Compound & Symmetry & System & Method & Remark & Result \\
\hline
Si & - & $\mathrm{B_{Si}}$-$\mathrm{V_{Si}}$ associate, M$_{tot}$ = 0 μ_B at q = +1, M$_{tot}$ = 1 μ_B at q = 0 & HSE06 & - & (1+/0) CTL above the VBM 0.24 eV; donor ionization energy (1+/0) 0.90 eV \\
the reaction CH3CHCH2* → CH3CHCH* + H* on N/Ti-terminated TiN(100) & - & - & optB88-vdW//rev-vdW-DF2 & the same calculation in rev-vdW-DF2 missed its lab check & transition-state energy relative to the adsorbed reactant 1.54 eV; apparent activation barrier, referenced to the gas-phase reactant 0.91 eV \\
bare Rh(111) & - & surface Rh atom (bonded to 9 Rh, and to C and Ga of the adsorbate; 0.2 Å above the adsorbate-free surface's top heavy atom) beside reacted GaEt3 (split into C2H5Ga (on Rh) and 2 × C2H5 (on Rh)), coverage 1.01 per nm² & r2SCAN ΔSCF on r2SCAN+rVV10 geometries & its lab check passed, but had no case like this; other products may be lower & Rh 3d5/2 binding energy (referenced to the Fermi level, calibrated to one measured line) 307.14 eV; Rh 3d5/2 CLS relative to the substrate component -0.07 eV; Rh 3d5/2 CLS in the initial-state approximation, relative to the substrate peak -0.33 eV; final-state contribution to the Rh 3d5/2 core-level shift relative to the substrate peak 0.26 eV \\
clean Si(001)-2×1, with its top layer of P & - & neutral Sn atom on Si's site, 2.36 nm² cell & rev-vdW-DF2//r2SCAN+rVV10 & r2SCAN+rVV10 missed its lab check; includes a rearrangement of the surface & segregation energy from the ninth atomic layer to the third atomic layer (under a dimer row) (negative if favourable) 0.35 eV \\
gaseous Ir(MeCp)⁻ & - & quartet, anion of: (methylcyclopentadienyl)iridium & PBE0-D3(BJ)//ωB97X-D3(BJ) & - & ΔE$_{el}$(quartet → doublet) 0.49 eV \\
bare (110) face of molybdenum & - & dicarbonyl(methylcyclopentadienyl)(nitrosyl)molybdenum adsorbed on a full inhibitor layer of (dimethylamino)trimethylsilane (bound by SiMe3(NMe2) → SiC5H14N* + ½ H2; 2.0 per nm²), less one molecule per cell,, 1.54 nm² surface unit cell & transition-state theory on rev-vdW-DF2//r2SCAN+rVV10 & not checked against measurements; the adsorbed molecule has taken so much charge that it has all but reacted; with estimated vibrations & Arrhenius activation energy of molecular desorption at 250 °C 6.31 eV; 150 °C rate constant for desorption as the intact molecule, as log10(k/s⁻¹) -53.8; 250 °C rate constant for desorption as the intact molecule, as log10(k/s⁻¹) -39.4; 350 °C rate constant for desorption as the intact molecule, as log10(k/s⁻¹) -29.7 \\
freestanding Hf$_{0.5}$Zr$_{0.5}$O$_{2}$ membrane with (100) faces and 3 cation layers, derived from the monoclinic P21/c polymorph & - & Hf/Zr/Hf/Zr plane sequence, bare faces & HSE06 on r2SCAN+rVV10 geometries & not checked against measurements; it may have no barrier to the lower form; only metastable & γ$_{surf}$ (mean of both faces) 2.1 J/m²; ΔE$_{tot}$ w.r.t. the bulk P21/c phase 1181.0 meV per cation; abs. face-to-face vacuum-level offset 1.21 eV \\
second intermediate in the aqueous cleavage of the B-O bond of B(OH)2-OSi(OH)3 (a cluster model of borosilicate glass) by H2O2 (keeping its O-O bond) & - & 3 further explicit waters, etchant at 1 mol/L, associative path; at this point: adduct & ωB97M-V/SMD//B3LYP-D4 & - & Wiberg bond order (WBO) of the boron–oxygen bond to the leaving group 0.49; q$_{IAO}$(central B) 0.90 e; leaving O atom charge (IAO) -0.79 e \\
charge-compensated Sc-doped tetragonal Hf$_{0.5}$Zr$_{0.5}$O$_{2}$ (P42/nmc) with Sc on 18.8% of cation sites and vacancies on 4.69% of O sites & - & σ = 0, single SQS configuration, Hf$_{13}$Zr$_{13}$Sc$_{6}$O$_{61}$ & HSE06 & the same calculation in r2SCAN+rVV10 missed its lab check; the tetragonal cell is distorted, and is tetragonal only on average; nearer to cubic than to tetragonal & average low-frequency dielectric constant at constant strain 32.5; minimum principal static dielectric constant (clamped, constant strain) 25.3; intermediate principal component of the static permittivity tensor (clamped) 28.1; ε$_{max}$^S (static, largest principal value) 44.2 \\
bare Ir(111) & - & surface Ir atom (bonded to 9 Ir, and to Ga of the adsorbate; level with the adsorbate-free surface's top heavy atom) beside intact adsorbed GaCl3, coverage 0.98 per nm² & r2SCAN ΔSCF on r2SCAN+rVV10 geometries & its lab check passed, but had no case like this; at best metastable, as a reacted form is lower & Ir 4f7/2 binding energy (referenced to the Fermi level, calibrated to one measured line) 60.43 eV; Ir 4f7/2 CLS relative to the substrate component -0.38 eV; Ir 4f7/2 CLS in the initial-state approximation, relative to the substrate peak -0.53 eV; final-state contribution to the Ir 4f7/2 core-level shift relative to the substrate peak 0.15 eV \\
ZrN & Fm-3m & self-supporting film (orientation (111), thickness 1.19 nm), 9 atomic planes, top and bottom surfaces terminated by zirconium & r²SCAN & not checked against measurements; magnetic here, unlike the bulk, perhaps spuriously & E − E$_{bulk}$ per atom (0 K, μ of excess atoms set to that of metallic Zr) 0.231 eV atom⁻¹; 0 K surface excess energy per nominal area with a metallic Zr reservoir for off-stoichiometric atoms 1.83 J/m² \\
the gas-phase dissociation FeCp(NH2) → Fe(NH2) + Cp & - & - & ωB97M-V//ωB97X-D3(BJ) & not checked against measurements; a ground state's spin is unsure & BDE at 0 K 3.83 eV \\
clean α-Al$_{2}$O$_{3}$(0001) & - & O atom (bonded to H and C) of intact adsorbed acetic acid, adsorption density 0.73 nm⁻² & PBEsol ΔSCF on r2SCAN+rVV10 geometries & not checked against measurements; at best metastable, as a reacted form is lower; less sure, as electrons probably drifted into a level that the hole pulls down & O 1s core-level shift with respect to the O atom bound to H and C in gaseous AcOH 0.71 eV \\
BHF$_{2}$(ads) → BHF(ads) + F(ads) on the W(110) surface & - & - & RPBE//rev-vdW-DF2 & not checked against measurements & reaction energy with each species adsorbed separately -0.35 eV \\
gaseous TaFCl2⁻ & - & doublet, anion of: dichlorofluorotantalum & ωB97M-V//ωB97X-D3(BJ) & - & electronic energy of the S = 3/2 state relative to the S = 1/2 state 0.25 eV \\
bare a-InGaZnO$_{4}$ & - & surface In atom (bonded to 4 O, and to N of the adsorbate; 1.1 Å below the adsorbate-free surface's top heavy atom) beside intact adsorbed Zr(NMe2)4, adsorption density 0.86 nm⁻² & HSE06 ΔSCF on r2SCAN+rVV10 geometries & its lab check passed, but had no case like this; one small patch, and a learned potential made the glass; partly dissociated, with a bond stretched by over 18% & In 3d5/2 CLS relative to the substrate component -0.22 eV \\